compound; space group; functional; remark; result
monoclinic HgCs2I2Br2; P2_1/m; r2SCAN+rVV10; -; "Cs 5p orbital occupancy per atom 6.0; normalized first moment of the occupied Cs 5p projected density of states about the VBM -6.93 eV; Hg 5d orbital occupancy per atom 10; normalized first moment of the occupied Hg 5d projected density of states about the VBM -5.73 eV; I 5p orbital occupancy per atom 5.5; normalized first moment of the occupied I 5p projected density of states about the VBM -0.92 eV"
cubic Ir4YCa; F-43m; r2SCAN; metallic, and in good metals electrons carry most of the heat; "K/μ 2.60; longitudinal wave speed cL 4.64 km s⁻¹; S-wave velocity VS 2.34 km s⁻¹; mean sound speed 2.63 km s⁻¹; Debye temperature θD 299 K; lower limit of lattice thermal conductivity 0.76 W m-1 K-1"
RbK2AgO; P4/mmm; r2SCAN+rVV10; -; energy separation between the two highest valence bands 0.05 eV
Cs2NiVSe4; C2/c; r2SCAN+rVV10; -; magnetic moment 0.00 μB/atom
tetragonal Zn3NbHf4; P4/mmm; r2SCAN; -; "interband contribution to ε2 at 0.5 eV 48; interband contribution to ε2 at 0.75 eV 36; interband contribution to ε2 at 1 eV 28; interband contribution to ε2 at 1.25 eV 30; interband contribution to ε2 at 1.5 eV 22; interband contribution to ε2 at 2 eV 22"
Ga3Al; I4/mmm; r2SCAN; -; "⟨V_Bader⟩(Ga) 18.2 Å³; ⟨V_Bader⟩(Al) 14.1 Å³"
Y4SbTe3; Cmmm; r2SCAN+rVV10; -; formation energy -1.54 eV/atom
3R-ScAgO2; -; r2SCAN; -; "main component Vzz of the EFG tensor at Ag -19.3 ×10²¹ V/m²; Ag-site field-gradient asymmetry parameter 0.00; main component Vzz of the EFG tensor at Sc 3.73 ×10²¹ V/m²; Sc-site field-gradient asymmetry parameter 0.00; Sc NQCC (absolute value) 19.9 MHz; highest-frequency Sc NQR line 4.26 MHz"
orthorhombic CaCo2O10P2; Fddd; r2SCAN+U; -; "average Bader charge of Ca 1.69 e; average Bader charge of Co 1.75 e; average Bader charge of P 3.87 e; average Bader charge of O -1.29 e"
monoclinic AuNb2Ta6; C2/m; r2SCAN; -; calculated electronic band gap Eg with SOC included 0.00 eV
orthorhombic CoK2Se2; Ibam; r2SCAN+rVV10; -; "shear elastic modulus 11.2 GPa; tensile modulus 29.5 GPa; Poisson ratio 0.32; ρ 3.48 g/cm^3; bulk modulus (K) 27.1 GPa; Ranganathan–Ostoja-Starzewski anisotropy index 1.2"
YAgTe2; R-3m; r2SCAN+SOC; -; "spin splitting of the valence band 0.00 meV; linear-in-k valence-band spin-splitting parameter 0.00 eV Å; conduction band spin-splitting energy 0.00 meV; CB spin-splitting coefficient α 0.00 eV Å"
Ba2Pt2Au; Immm; r2SCAN; -; "interband contribution to ε2 at 3 eV 9.6; interband contribution to ε2 at 5 eV 6.9"
rhombohedral CuNi2Sr; R-3m; r2SCAN; -; "log-log slope of magnetic moment versus volume 7.48; bulk modulus (K) 71.8 GPa"
monoclinic PdNi3TiZr2As4; Pm; r2SCAN; -; "Zr 4d contribution to N(EF) in states per eV per Zr atom 0.20; Ti 3d contribution to N(EF) in states per eV per Ti atom 0.34; Ni 3d contribution to N(EF) in states per eV per Ni atom 0.16; Pd 4d contribution to N(EF) in states per eV per Pd atom 0.068; As 4s contribution to N(EF) in states per eV per As atom 0.004; As 4p contribution to N(EF) in states per eV per As atom 0.062"
rhombohedral InCuRh2Sc4; R-3m; r2SCAN; -; "reflectance dip wavelength 560 nm; R at the reflectance dip 30 %"